Simulation summary

Within r²SCAN, a Ge atom occupying a Si lattice site (Ge$_\text{Si}$) in Mg$_{2}$SnSiN$_{4}$ (I$\bar{4}$2m) (substituted fraction x = 1/5) is found to have a cell parameter a of 4.528 Å, a unit-cell parameter c of 9.513 Å, a doped-site bond distance d$_{avg}$, averaged over the 4 nearest neighbours of 1.872 Å and a volume change per atom of 1.048 %.

Within HSE, a Cr atom occupying a Si lattice site (Cr$_\text{Si}$) in cubic barium silicide (substituted fraction x = 1/16) (remark: doubtful) is found to have a net spin magnetic moment per cell of 4 Bohr magnetons.

Within GGA-PBEsol, Ti$_{4}$Fe$_{2}$As$_{3}$ (Amm2) (remark: without LO-TO splitting) is found to have a top zone-centre optical mode of 367 cm⁻¹.

A (100) slab of CaRh$_{2}$Si$_{2}$ (I4/mmm) (film 6.1 angstroms in thickness) was studied in GGA-PBEsol (remark: doubtful), where its electronic density of states near the Fermi level (within about 0.2 eV) equals 0.533 states/eV per atom.

Within GGA-PBEsol, a (010) slab of LaCo$_{2}$Zn$_{5}$ (Immm) (film 7.2 angstroms in thickness) is found to have a surface energy per unit area of 1.3 J m⁻².

Within r2SCAN+SOC, a (11$\bar{2}$0) slab of La$_{2}$Rh (R$\bar{3}$m) (film 6.4 angstroms in thickness) (remark: doubtful: it includes the strain energy of another functional's geometry) is found to have a surface energy per unit area of 0.9 J m⁻².

Within HSE03, the (100) surface of Nb5Sn (Cmmm) (9.2 Å film) is found to have an electronic density of states near the Fermi level (within about 0.2 eV) of 0.769 states/eV per atom.

Rb$_{2}$K$_{2}$Mg$_{4}$Bi$_{3}$Sb (I4mm) was studied in r²SCAN (remark: doubtful), where its hole conductivity effective mass (directional harmonic mean) equals 0.482 m₀.